## PmTaBr8 (space group P2/c)
r2SCAN+rVV10 results
cell volume per atom: 33.7 Å³/atom

## Co2MnAl (space group P4/mmm)
r2SCAN results
mass density: 7.12 g/cc
ΔE vs. competing phases: 45 meV atom⁻¹
E_coh per atom: 4.39 eV per atom
DOS at the Fermi level: 0.59 per eV per atom

## NiAu2As2 (space group P21/c)
r2SCAN+rVV10 results
mass density: 11.83 g/cc
ΔE vs. competing phases: 89 meV atom⁻¹
E_coh per atom: 3.82 eV per atom
DOS at the Fermi level: 0.26 per eV per atom

## RbFe2S3 (space group Cmcm)
r2SCAN+rVV10 results
modulus of rigidity: 15 GPa
Young modulus: 36 GPa